Computed values

crystal & symmetry & method & E_form [eV/atom] & observed \\
\hline
BaCa2ZnS4 & Cmcm & r²SCAN & -2.06 & - \\
FeNi & P-6m2, hexagonal & r²SCAN & 0.02 & - \\
Cl6Rb2SnTl2 & C2/m, monoclinic & r²SCAN+rVV10 & -1.56 & - \\
NH4HCO3 & Pccn & r²SCAN+rVV10 & -0.96 & formation enthalpy = -852 kJ/mol \\
BaSn2Ge2 & I4/mmm & r²SCAN & -0.26 & - \\
In2GeTe & I-42d & r²SCAN+rVV10 & -0.21 & - \\
LaPtSi3 & I4mm & r²SCAN & -0.88 & - \\
AgBi2NaS4 & I-4m2, tetragonal & r²SCAN & -0.57 & - \\